## IrB2 (space group Pmmn, no. 59), (100) slab, film 4.7 angstroms in thickness
TM results
electron work function: 5.65 eV

## Mo2Ir3Rh3 (space group P-6m2, no. 187), neutral molybdenum-on-iridium antisite defect, pure-element reservoirs, 24-atom supercell
rev-vdW-DF2 results
remark: doubtful: it includes the strain energy of another functional's geometry
formation enthalpy: 0.27 eV